With MACE-MPA-0+D3(BJ) (machine-learned potential), we obtain for monoclinic Al2GeSiO7 [Cm] a formation energy of -2.77 eV per atom. Calculations on wurtzite indium antimonide [P6_3mc] with LAK (remark: doubtful: it includes the strain energy of another functional's geometry) yield a formation energy of -0.32 eV per atom. When InSb (F-43m) is measured, the formation enthalpy is -30.5 kJ/mol (298.15 K). With vdW-DF-cx, we obtain for orthorhombic NbV3O8 [Pmm2] (remark: doubtful: it includes the strain energy of another functional's geometry) a formation energy of -2.51 eV per atom. With DFT (PBE), we obtain for rhombohedral ordered GaAl0.5In0.5O3 [R3] (remark: doubtful: it includes the strain energy of another functional's geometry) a formation energy of -1.96 eV per atom. With DFT (PBEsol), we obtain for monoclinic HfZr2In3C6 [Pm] a formation energy of 0.39 eV per atom. With PET-MAD-S 1.6 (machine-learned potential), we obtain for orthorhombic Ta2VSi6 [C222] a formation energy of -0.45 eV per atom. Calculations on monoclinic FeTeS [P2_1/c] with BLYP (remark: doubtful: it includes the strain energy of another functional's geometry) yield a formation energy of 0.14 eV per atom. With revPBE+D3(BJ), we obtain for In6Te2Se3S [Cm] (remark: doubtful: it includes the strain energy of another functional's geometry) a formation energy of -0.45 eV per atom. Calculations on orthorhombic perovskite barium metaplumbate with DFT (PBE) yield a formation energy of -1.69 eV per atom. Calculations on Na2PdF4 [P21/c] with r2SCAN meta-GGA yield a formation energy of -2.33 eV per atom. Calculations on Bi2AlGaO6 [R3] with DFT (PBE) (remark: doubtful: it includes the strain energy of another functional's geometry) yield a formation energy of -1.73 eV per atom. Calculations on a sheet of monoclinic ordered Mg0.5Zn0.5I2 [P2/m] (1 ML) with rev-vdW-DF2 yield a formation energy of -1.01 eV per atom. Calculations on tetragonal molybdenum trisulfide [P4/ncc] with r2SCAN+D3(BJ) yield a formation energy of -0.52 eV per atom. In the lab, MoS3 (phase not stated) shows a formation enthalpy of -61.2 kcal/mol (298 K). Calculations on monoclinic ordered Ga2Se1.5Te1.5 [Cm] with PBE+D3 (remark: doubtful: it includes the strain energy of another functional's geometry) yield a formation energy of -0.33 eV per atom. Calculations on 2H-WSSe [P6_3mc] with r2SCAN+rVV10 (remark: doubtful: it includes the strain energy of another functional's geometry) yield a formation energy of -0.78 eV per atom. With DFT (PBE), we obtain for a sheet of orthorhombic CrGaS2Br2 [Pmm2] (1 ML) (remark: doubtful: it includes the strain energy of another functional's geometry) a formation energy of -0.82 eV per atom. With DFT (PBE), we obtain for RuIrCo [P3m1] (remark: doubtful: it includes the strain energy of another functional's geometry) a formation energy of 0.13 eV per atom. Calculations on Zr2GeSi3N8 [Pm] with PW91 yield a formation energy of -1.03 eV per atom. Calculations on HfZrBr7Cl [P1] with PET-MAD-S 1.6+D3(BJ) (machine-learned potential) yield a formation energy of -1.86 eV per atom. Calculations on hexagonal ThRhGa [P-62m] with r2SCAN+rVV10 (remark: doubtful: it includes the strain energy of another functional's geometry) yield a formation energy of -0.96 eV per atom. With MACE-MPA-0 (machine-learned potential), we obtain for monoclinic ordered In0.2Al0.8P0.5Sb0.1As0.4 [Cm] a formation energy of -0.44 eV per atom. Calculations on rhombohedral PdPtSTe [R3m] with PET-OMat-S (machine-learned potential) (remark: doubtful: it includes the strain energy of another functional's geometry) yield a formation energy of -0.24 eV per atom. Calculations on monoclinic ordered NbMo0.5W0.5S2Se2 [Pm] with r2SCAN+D3(BJ) yield a formation energy of -0.98 eV per atom. Calculations on orthorhombic K2AgVS4 [Fddd] with MS2 (remark: doubtful: it includes the strain energy of another functional's geometry) yield a formation energy of -0.99 eV per atom. With DFT (PBEsol), we obtain for orthorhombic VMoCo2Si2 [Pmn2_1] a formation energy of -0.62 eV per atom. With DFT-LDA, we obtain for cubic CoCuAl [F-43m] (remark: doubtful: it includes the strain energy of another functional's geometry) a formation energy of 0.19 eV per atom. Calculations on monoclinic InGaBAl3N6 [Cm] with PET-OMat-S (machine-learned potential) (remark: doubtful: the cells may differ in a second way, such as a distortion that only some of them made, so their differences needn't come from the stated change) yield a formation energy of -0.82 eV per atom. With DFT (PBE), we obtain for rhombohedral IGZO [R3m] a formation energy of -1.62 eV per atom. Calculations on monoclinic ordered W0.5Mo0.5Se2 [C2/m] with DFT-LDA (remark: doubtful: it includes the strain energy of another functional's geometry) yield a formation energy of -0.61 eV per atom. Calculations on trigonal In6As5Sb [P3m1] with r2SCAN meta-GGA yield a formation energy of -0.34 eV per atom. Calculations on monoclinic NbWS4 [Cm] with DFT-LDA (remark: doubtful: it includes the strain energy of another functional's geometry) yield a formation energy of -1.14 eV per atom. Calculations on orthorhombic ordered InAs0.25Sb0.25P0.5 [Amm2] with DFT (PBE) yield a formation energy of -0.17 eV per atom.